Calculated properties

## ZrNbSi2As2 (space group P4mm, no. 99)
PET-OMAD-S (machine-learned potential) results
bulk modulus: 137 GPa